Compound, Symmetry, Case, Functional, Result
AlFe9Si6, Amm2, close pair, DFT (r2SCAN), a 9.303 Å; unit-cell parameter b 11.72 Å; lattice parameter c 6.750 Å; shortest Al–Al distance 2.611 Å
Ti₂Pt₉In, P4/mmm, "Mo_Ti defect, 1 in 4", DFT (r2SCAN), a 3.948 Å; lattice parameter c 11.92 Å; average distance from the dopant site to its 12 nearest neighbors 2.767 Å; relative variation of the volume per atom 0.387 %
ikunolite (Bi₄S₃), R3̄m, "Se_S defect (6-fold site), 1 in 12", r2SCAN+D3(BJ), a 4.169 Å; lattice parameter c 39.98 Å; average distance from the dopant site to its 6 nearest neighbors 3.030 Å; relative variation of the volume per atom 0.500 %
CdSnPAs, I2₁2₁2₁, -, DFT (r2SCAN), a 6.005 Å; unit-cell parameter b 6.067 Å; lattice parameter c 11.81 Å
Fe₅Sn₇, I4mm, "Cd_Sn defect (site 1 of 3), 1 in 21", DFT (r2SCAN), a 8.470 Å; lattice parameter c 6.593 Å; average distance from the dopant site to its 5 nearest neighbors 2.836 Å; relative variation of the volume per atom 0.020 %
LaPtAs, P6₃/mmc, -, DFT (r2SCAN), a 4.368 Å; lattice parameter c 8.198 Å
Zr4S5SeTe2, Pm, "N substituting for S (site 5 of 5), 1 in 15", r2SCAN+D3(BJ), a 9.111 Å; unit-cell parameter b 3.716 Å; lattice parameter c 9.061 Å; average distance from the dopant site to its 3 nearest neighbors 2.064 Å; relative variation of the volume per atom -0.814 %
PdAl2, Fm-3m, "Fe substituting for Pd, 1 in 16", DFT (r2SCAN), a 5.887 Å; average distance from the dopant site to its 8 nearest neighbors 2.435 Å; relative variation of the volume per atom -0.740 %